Simulation summary

r²SCAN+SOC predicts that YMn2Pd9 (P4/mmm) has a magnetocrystalline anisotropy constant of -0.12 MJ/m³ and a magnetocrystalline energy of -0.069 meV per magnetic atom.